First-principles data

[r²SCAN] Pd4HfSc3 (No. 166), (11-20) slab, film thickness 9.3 Å: work function = 3.54 eV
[PBEsol] Si4C (No. 166), (11-20) slab, film thickness 7.0 Å: work function = 4.57 eV
[PBEsol] Ni2V4P3 (No. 38), (010) slab, film thickness 20.9 Å: work function = 4.21 eV
[HSE06] WTi2B2 (No. 127), (100) slab, film thickness 9.0 Å: work function = 3.87 eV
[r2SCAN+D3(BJ)-ATM] TiSc2B6 (No. 191), (10-10) slab, film thickness 13.9 Å: work function = 3.59 eV
[HSE06] CrMo4V8 (No. 12), (100) slab, film thickness 8.5 Å: work function = 3.89 eV
[MS-B86bl] SnAu2Sb2 (No. 166), (10-11) slab, film thickness 10.6 Å: work function = 4.53 eV
[HSE06] Ni2LaMgAs2 (No. 164), (11-20) slab, film thickness 8.2 Å: work function = 3.82 eV
[r²SCAN] RuTi2 (No. 63), (010) slab, film thickness 13.2 Å: work function = 4.41 eV
[r2SCAN+rVV10] Mo2Hf2C3 (No. 12), (110) slab, film thickness 9.0 Å: work function = 3.01 eV
[PBEsol] Ag5Al2 (R-3m), (10-11) surface, 5.0 Å film (remark: doubtful: the cells may differ in a second way, such as a distortion that only some of them made, so their differences needn't come from the stated change): work function = 4.37 eV
[SOGGA] Ni3Rh2 (No. 71), (001) slab, film thickness 6.4 Å: work function = 4.70 eV
[HSE12] Mo3CoNi2Si3 (Imm2), (100) surface, 7.4 Å film: work function = 4.89 eV
[LDA] AuZr8 (No. 139), (100) slab, film thickness 14.3 Å: work function = 2.94 eV
[HSE06] Nb5Se4 (No. 87), (110) slab, film thickness 20.9 Å: work function = 3.76 eV
[HSE06] AlCoNb (No. 62), (100) slab, film thickness 12.1 Å: work function = 4.08 eV